First-principles data

r²SCAN gives monoclinic Ga2La6BC (Cm, monoclinic) (remark: doubtful: the cell and its end members may not have kept one structure) a ΔH_mix relative to La3GaC (C2/m) and La3GaB (C2/m) of 0.570 meV per atom.